Calculated properties

| Compound | Space group | Case | Method | Remark | Result |
|---|---|---|---|---|---|
| amorphous In-Ga-Zn-O (In:Ga:Zn = 4:2:3) | - | In atom (bonded to 5 O; 3.54 Å from the defect) at an O vacancy (charge 0; the missing O was bonded to 1 In, 1 Ga and 1 Zn; nearest metals Ga at 1.7 Å, Zn at 1.9 Å, In at 2.4 Å, Zn at 3.0 Å and Zn at 3.5 Å) | r2SCAN meta-GGA | such values missed their lab check, which had only other elements; a learned potential made the glass | QCC C_Q for In-115 -162 MHz; EFG tensor asymmetry 0.62 |
| free monolayer of h-BN | - | one impact of a neutral 5 eV F atom, incident along the normal, aimed at a point 0.1 Å from the highest B atom, on a line that passes 0.10 Å from B at the top and 1.38 Å from N at the top, slab at 0 K | r2SCAN molecular dynamics | not checked against measurements; one trajectory, not a mean | energy along the normal that the reflected F lacks to escape 0.15 eV; lateral kinetic energy of the reflected F (as it comes clear) 0.43 eV |
| CH3CH2O adsorbed on Ir(111) precovered with 1.9 hfac per nm² | - | 1.61 nm² cell, hfac: hexafluoroacetylacetonate | rev-vdW-DF2 | - | shortest O–Ir bond length between adsorbate and surface 2.12 angstrom; longest C-H bond length in the adsorbate 1.14 angstrom; intramolecular C–C bond length of the adsorbed species 1.51 angstrom; intramolecular C–O bond length of the adsorbed species 1.44 angstrom |
| near-interface W_Zn plus H in an a-Al₂O₃/a-InGaZn₄O₇ stack | - | 6.9 angstroms inside the InGaZn₄O₇ (amorphous) from interface 1 | HSE06 hybrid DFT | one site in one model; not checked against measurements | energy required to remove the H atom to a free neutral atom at fixed defect charge +4 1.93 eV; H binding energy with EF at the valence band edge of a-InGaZn₄O₇ (free-atom reference, positive = bound) 4.38 eV; energy gain on capture of a free H atom (positive if bound), Fermi level at the centre of the a-InGaZn₄O₇ gap 3.15 eV; H binding energy with EF at the conduction band edge of a-InGaZn₄O₇ (free-atom reference, positive = bound) 1.93 eV |
| wurtzite AlN | P63mc | O on N's site next to Zr on Al's site, charge -2, C1 symmetry, atom: the defect's O, with 3 Al and 1 Zr as neighbours | PBEsol at r2SCAN's lattice | - | Einstein frequency along the stiffest axis (all other atoms fixed) 652 1/cm |
| amorphous In-Ga-Zn-O (In:Ga:Zn = 1:4:1) | - | Ga atom (bonded to 5 O; 3.76 Å from the defect) at an O vacancy (charge +2; the missing O was bonded to 2 Ga and 1 Zn; nearest metals Ga at 2.0 Å, Ga at 2.3 Å, Ga at 2.6 Å, Zn at 2.7 Å and In at 3.4 Å) | LAK on r2SCAN geometries | such values missed their lab check; a learned potential made the glass; includes a lasting rearrangement of the glass | ⁷¹Ga QCC (C_Q) 10.1 MHz |
| reaction Al(CH3)3* → Al(CH3)2* + CH3* on Al-terminated RuAl(100) precovered with 1.9 chd per nm² | - | 1.61 nm² cell, chd: 1,3-cyclohexadiene | harmonic transition-state theory on rev-vdW-DF2 | this method missed its lab check on clean surfaces' barriers; the program warned about an electronic state | log10(k_rev/s⁻¹) at 300 °C, per site at unit coverages 7.0 |
| amorphous SiO2 with one OH group to six Si (modelled as Si36O75H6) | - | reaction Si-OH + HBr → Si-Br + H2O of one molecule with one Si-OH bond, at the bond with the lowest transition state found | r2SCAN on r2SCAN+rVV10 geometries | barely checked against measurements; the glass is a bond-switching model; probably about 0.2 eV too low, to judge by coupled cluster on molecules | activation energy relative to the molecule's lowest-energy state next to the bond 0.79 eV |